Calculations on SrCu2GeS4 (space group P3_221) with r2SCAN shifted to the HSE06 gap yield a refractive index perpendicular to the c axis at 589 nm of 2.75 and a refractive index for 589 nm light polarised parallel to the c-axis of 2.72.

With r2SCAN, we obtain for the Sr-Zn-Al compound Sr3ZnAl3 (space group C2/m) an imaginary part of the interband dielectric function at 0.5 eV of 38, an imaginary part of the interband dielectric function at 0.75 eV of 27, an imaginary part of the interband dielectric function at 1 eV of 23, an imaginary part of the interband dielectric function at 1.25 eV of 23, an imaginary part of the interband dielectric function at 1.5 eV of 20 and an imaginary part of the interband dielectric function at 2 eV of 16.

Calculations on LaBiO2S (space group P3m1) with r2SCAN shifted to the HSE06 gap+SOC yield a photon energy at which the direct absorption coefficient reaches 1 μm⁻¹ of 3.18 eV, a calculated optical absorption onset relative to Eg of 0.42 eV, a photon energy at which the direct absorption coefficient reaches 10 μm⁻¹ of 3.28 eV, an α_dir(589 nm) of 0.00 per μm and an ideal solar cell efficiency η (thickness L = 0.5 μm, direct absorption) of 2.5 %.

Calculations on SrZnMn(PO4)2 (space group P-1) with r2SCAN+U yield a Pugh ratio (K/G) of 2.14, a P-wave velocity VP of 5.73 km/s, a transverse sound velocity of 3.07 km/s, a mean acoustic wave velocity of 3.43 km/s, a θ_Debye of 443 K and a lower limit of lattice thermal conductivity of 1.2 W/(m·K).

Calculations on potassium mercury cadmium bromide (K2HgCdBr6) (space group R3) with r2SCAN+rVV10 yield a mean Bader charge on potassium atoms of 0.87 e, a mean Bader charge on mercury atoms of 0.79 e, a mean Bader charge on cadmium atoms of 1.08 e and a mean Bader charge on bromine atoms of -0.60 e.

Calculations on C6H4N4S3 (space group P2_1/c) with r2SCAN+rVV10 yield a shortest C–H distance of 1.09 angstrom, a shortest C–N distance of 1.15 angstrom and a shortest C–S distance of 1.73 angstrom.

With r2SCAN, we obtain for the Fe-Co-Zn compound FeCo2Zn (space group P4/mmm) a shear modulus of 98.0 GPa, an E-modulus of 248 GPa, a transverse contraction ratio of 0.27, a ρ_calc of 8.58 g/cm^3, a bulk modulus −V(∂P/∂V) of 176 GPa and a universal anisotropy index A^U of 0.95.

Calculations on the Sc-Ag-Zn compound Sc6Ag3Zn (space group P2_1/m) with r2SCAN yield a cell volume per atom of 20.5 Å³/atom.

With r2SCAN+SOC, we obtain for strontium rhodium fluoride (Sr2RhF7) (space group P2_1/c) a spin-splitting energy ΔE (VB) of 0.00 meV, a spin-splitting parameter α of the valence band of 0.00 eV Å, a conduction-band spin splitting Δc of 0.00 meV and a CB spin-splitting coefficient α of 0.00 eV Å.

With r2SCAN shifted to the HSE06 gap, we obtain for LiBaBO3 (space group P2_1/c) a 589 nm refractive index along an indicatrix axis inclined at 27° to a of 1.70, a refractive index for 589 nm light polarised parallel to the b-axis of 1.74 and a refractive index at 589 nm at 55° to the c axis of 1.76.

With r2SCAN, we obtain for TaRh5 (space group Cmmm) a cell volume per atom of 14.2 Å³/atom.

Calculations on the Zn-Al compound Zn3Al2 (space group R-3m) with r2SCAN yield a colour parameter L* of 91, an a* value of 2, a colour coordinate b* of -4 and a CIELAB chroma of 4.

Calculations on the Sr-Y-Pd compound SrY2Pd3 (space group P4/mmm) with r2SCAN yield a mean Bader charge on strontium atoms of 1.28 e, a mean Bader charge on yttrium atoms of 1.66 e and a mean Bader charge on palladium atoms of -1.53 e.

With r2SCAN+U, we obtain for angelellite (Fe4O3(AsO4)2) (space group P-1) a Pugh ratio (K/G) of 2.00, a P-wave velocity VP of 6.78 km/s, a transverse sound velocity of 3.71 km/s, a mean acoustic wave velocity of 4.14 km/s, a θ_Debye of 550 K and a lower limit of lattice thermal conductivity of 1.6 W/(m·K).

With r2SCAN, we obtain for the Cr-Ni-Al compound CrNi5Al6 (space group Cmmm) a mean Bader charge on chromium atoms of -0.34 e, a mean Bader charge on nickel atoms of -1.93 e and a mean Bader charge on aluminum atoms of 1.66 e.

With r2SCAN+U, we obtain for LaZnFeTiO6 (space group Pc) an E(VB) − E(VB−1) in the spin channel of the valence-band maximum of 0.22 eV.

With HSE06, we obtain for C8H18O12U (space group P-1) a calculated minimum direct energy gap of 4.58 eV, a calculated band gap with SOC of 4.41 eV and a calculated smallest direct gap including spin–orbit coupling (SOC) of 4.41 eV.

With r2SCAN+rVV10, we obtain for CH7N5O3 (space group P-1) a shortest H–N distance of 1.01 angstrom, a shortest O–N distance of 1.25 angstrom and a shortest C–N distance of 1.32 angstrom.

With r2SCAN, we obtain for the Zr-Mn-Cu compound Zr4MnCu3 (space group P4/mmm) a Mn magnetic moment of 3.57 μB.

Calculations on Ge3AsP2 (space group C2/m) with r2SCAN+rVV10 yield a bulk modulus −V(∂P/∂V) of 21.2 GPa.

Calculations on the V-Fe-Pd-Pt compound VFePdPt (space group I-4m2) with r2SCAN yield a magnetic moment of 0.30 μ_B/atom.

With r2SCAN, we obtain for the Ca-Ni-Zn compound CaNiZn11 (space group C2/m) a reflectivity at 450 nm of 67 %, a reflectivity at 550 nm of 67 %, a reflectivity at 633 nm of 64 % and a reflectivity at 650 nm of 64 %.

Calculations on K2Li4AsP (space group Pmm2) with r2SCAN yield an electron m* (∥ b) of 0.25 m_e, an effective electron mass in the c direction of 0.31 m_e and an effective mass of electrons along the crystallographic a axis of 0.45 m_e.

Calculations on the Ca-Pd-Pt compound Ca3Pd2Pt (space group Cmmm) with r2SCAN yield an imaginary part of the interband dielectric function at 0.5 eV of 50, an imaginary part of the interband dielectric function at 0.75 eV of 48, an imaginary part of the interband dielectric function at 1 eV of 63, an imaginary part of the interband dielectric function at 1.25 eV of 36, an imaginary part of the interband dielectric function at 1.5 eV of 22 and an imaginary part of the interband dielectric function at 2 eV of 9.6.